Simulation summary

harmonic transition-state theory on r²SCAN+rVV10//rev-vdW-DF2 predicts that the reaction SiICH$_3$* → CH$_3$* + SiI* on Mo/Si-terminated tetragonal MoSi$_2$(110) (remark: the same calculation in rev-vdW-DF2 missed its lab check on barriers) has a 200 °C forward rate constant, log10(k/s⁻¹) of -6.5, a 300 °C forward rate constant, log10(k/s⁻¹) of -3.1, a 400 °C forward rate constant, log10(k/s⁻¹) of -0.7 and a 300 °C reverse rate constant per site at unit coverages, log10(k/s⁻¹) of 0.5. optB88-vdW//rev-vdW-DF2 predicts that the cyclo[C(CF$_3$)CHC(CF$_3$)OSiO] surface species on iridium (111) (remark: the same calculation in rev-vdW-DF2 missed its lab check) has a formation energy referenced to gas-phase HF, CH$_4$, H$_2$O, SiH$_4$ and H$_2$ of 6.11 eV. r²SCAN+rVV10 gives AlN(0001) with every outermost Al singly capped (OH:H$_2$O = 3:1), after adsorptive uptake of 2.0 HCl nm⁻² (periodic surface cell, 1.00 nm² in area) (remark: a rebuilt layer, which a real surface needn't reach; the polar slab has an unscreened field; the starting surface has a lower form) an average Bader charge on added Cl atoms coordinated to 1 Al of -0.84 e and a mean Cl-Al bond length for added Cl bonded to 1 Al of 2.120 angstrom. DD-r²SCAN + one-dimensional multiphonon theory with HSE06 coupling gives Si incorporated on the Y sublattice (Si$_\text{Y}$) in cubic Y$_2$O$_3$ (Y site with 6 O ligands, mean bond length 2.28 Å, net spin moment 0 μB when the charge is +1 and 1 μB when it is 0) (remark: one charge is never the lowest (negative U); the carrier changes its orbital on the way; from an extrapolated curve; near or past the s-wave limit, so it only shows fast capture; depends on where the coupling is taken; such values missed their lab check badly, and real capture can be far faster) a direct multiphonon electron capture cross-section at 300 K, charge state +1 of 1.2e-12 cm². transition-state theory on r²SCAN+rVV10 gives the reaction PH3(g) → PH2* + H* (dissociative adsorption; PH2 goes to the In rest atom and H to the In adatom) at an adatom and the nearest rest atom (bare In and bare In) on clean InN(0001)-2×2 with In adatoms (1.30 nm² cell) (remark: this method missed its lab check on barriers; its electronic state is in doubt; the surface has already gained unpaired spins) a log k (base 10, s⁻¹) referenced to the adsorbed state, T = 400 °C of 8.0, a log k (base 10, s⁻¹) referenced to the adsorbed state, T = 550 °C of 8.9 and a log k (base 10, s⁻¹) referenced to the adsorbed state, T = 700 °C of 9.5. optB88-vdW on rev-vdW-DF2 geometries gives an ordered monolayer of the amine C6H7N (R-NH2 → RNH2*, R = phenyl) on bare Al(111) substrate (coverage 3.63 molecules nm⁻², 1 per surface cell) (remark: not checked against measurements; a thicker slab binds a little more weakly) a reaction energy per molecule relative to the uncoated surface and gas-phase molecules (negative = favorable) of -0.95 eV. HSE06 + one-dimensional multiphonon theory predicts that Zn on Si's site next to interstitial F in diamond cubic Si [Fd-3m] (net spin 2 μB at charge +1 and 1 μB at charge 0) (remark: the spin is unsure; such values missed their lab check badly, and real capture can be far faster) has a direct NMP hole capture cross section, 300 K, charge state 0 of 1.4e-14 cm², a direct NMP hole capture cross section, 150 K, charge state 0 of 1.4e-14 cm², a direct NMP hole capture cross section, 450 K, charge state 0 of 1.2e-14 cm², a hole capture coefficient C$_p$ at 300 K by direct multiphonon capture, initial charge state 0 of 2.2e-07 cm³/s and an E$_a$(σ$_p$) near 300 K, q = 0 before capture of -0.01 eV. RPBE//r²SCAN+rVV10 predicts that initially bare diamond(100), with symmetric dimers (2×1), after adsorbing 11.9 HF per nm² (periodic surface cell, 1.01 nm² in area) (remark: r2SCAN+rVV10 missed its lab check on level shifts; r2SCAN+rVV10's magnetism here may be an artefact) has a change in vacuum level on surface modification, aligned to the potential in the slab interior of 0.15 eV. r²SCAN molecular dynamics predicts that one impact of a neutral 25 eV Ar atom on amorphous HfO2 with 6.7 OH per nm² (incident along the normal, on a line that passes 1.81 Å from H 0.8 Å below the top and 1.95 Å from O 1.2 Å below the top, slab at 0 K) (remark: not checked against measurements; one trajectory, not a mean; a learned potential made the glass) has a final number of broken substrate bonds of 0.00. HSE06 gives Zr incorporated on the In sublattice (Zr$_\text{In}$) in ordered In$_{0.25}$Al$_{0.75}$P [P$\bar{4}$3m] (alloy with ordered site occupancies) (remark: this method missed its lab check on levels) a no-phonon line energy for hole trapping by the defect in charge state 0 of 1.71 eV, a structural relaxation energy after a defect of charge 0 captures a hole of 0.15 eV, a mean phonon energy ħω for hole capture at q = 0 of 44 meV, a lower bound on the Huang–Rhys factor S for hole capture in charge state 0 of 3.3, a classical energy barrier for hole capture by multiphonon emission at charge 0 of 4.09 eV and a PL peak position for radiative hole capture by the 0 charge state of 1.56 eV. HSE06 predicts that a pair made of an As vacancy and Mg incorporated on the Ga sublattice (V$_\text{As}$–Mg$_\text{Ga}$) in ZB GaAs (charge +1, spin 1/2, about C3v symmetry, nucleus: Ga with 4 As at 2.45 to 2.46 Å, 7.8 Å from the atom with the most spin, mean of 6 alike) (remark: this charge is never the stable one; not fully relaxed; rough, as it's sensitive to the k-mesh; the isotropic part lacks core polarization) has a ⁶⁹Ga isotropic hyperfine coupling of 12.7 MHz and a ⁶⁹Ga anisotropic hyperfine parameter b (A∥ = a + 2b) of 0.41 MHz. r2SCAN gives an In atom (with a share of the trapped electrons; neighbours O at 2.08, 2.19 and 2.26 Å; nearest metal Zn at 2.62 Å; 3.16 Å from the defect) at interstitial H (charge -1; as a hydroxyl; nearest metals Zn at 2.4 Å, Zn at 2.5 Å, Zn at 2.5 Å, Zn at 2.5 Å and In at 3.1 Å) in a-InZnO (In:Zn = 1:2) (remark: a learned potential made the glass; it may ionize in a larger cell; metals trap two of the electrons, and in HSE06 such forms are almost never as stable as charge +1; includes a lasting rearrangement of the glass) an increase in s-electron count within the atomic sphere relative to the same atom without the defect of 0.20.